{"formula": "rhombohedral NaTiSe2", "sg": "No. 166", "xc": "r2SCAN meta-GGA", "relative energy of the chalcopyrite form [meV per atom]": 198}